At the DFT (r2SCAN) level, B5C2 (Cc) shows a formation energy per atom of -0.04 eV/atom.
At the r²SCAN+rVV10 level, SnSe3 (C2/m) shows a formation energy per atom of -0.18 eV/atom.
At the r²SCAN+rVV10 level, Sb5B24O2N22Br6F (P1) shows a formation energy per atom of -1.31 eV/atom.
According to r²SCAN+U, SrMnVO5 (C2/c) has a formation energy per atom of -2.64 eV/atom.